First-principles data

r2SCAN predicts that the (101) surface of Ag9Cu (P4/mmm) (11.3 Å film) has an average nearest-neighbor distance of 2.784 Å, a film thickness t from the outermost nuclear positions of 10.73 Å and a minimum nearest-neighbour distance of 2.612 Å.

r2SCAN predicts that the (001) surface plane of tetragonal AuAl$_8$ (I4/mmm) (6.0 Å slab) has an average nearest-neighbor distance of 2.784 Å, a film thickness t from the outermost nuclear positions of 4.277 Å and a minimum nearest-neighbour distance of 2.696 Å.

r2SCAN+D3(BJ) predicts that a two-dimensional crystal of monoclinic HfSbSe$_4$ (C2/m) (4-layer-thick film) has an average nearest-neighbor distance of 2.690 Å, a geometric thickness (center to center of the outermost atoms) of 21.73 Å and an average spacing between adjacent layers of 6.185 Å.

r2SCAN predicts that the (100) surface plane of tetragonal BaPtGa (P4/nmm) (4.6 Å slab) has an average nearest-neighbor distance of 2.700 Å, a film thickness t from the outermost nuclear positions of 3.261 Å and a minimum nearest-neighbour distance of 2.498 Å.

r2SCAN predicts that the (110) surface plane of tetragonal Hf$_4$NbC$_2$N$_3$ (I4mm) (4.5 Å slab) has an average nearest-neighbor distance of 2.179 Å, a film thickness t from the outermost nuclear positions of 2.451 Å and a minimum nearest-neighbour distance of 2.122 Å.

r2SCAN gives the (110) surface plane of tetragonal Ti$_3$Ni$_5$ (P4/mmm) (8.7 Å slab) an average nearest-neighbor distance of 2.419 Å, a film thickness t from the outermost nuclear positions of 6.681 Å and a minimum nearest-neighbour distance of 2.357 Å.

r2SCAN gives the (001) surface of WRh2 (I41/amd) (11.5 Å film) an average nearest-neighbor distance of 2.619 Å, a film thickness t from the outermost nuclear positions of 9.554 Å and a minimum nearest-neighbour distance of 2.564 Å.

r2SCAN predicts that the (001) surface plane of tetragonal AuAl (P4/nmm) (10.5 Å slab) has an average nearest-neighbor distance of 2.552 Å, a film thickness t from the outermost nuclear positions of 8.437 Å and a minimum nearest-neighbour distance of 2.487 Å.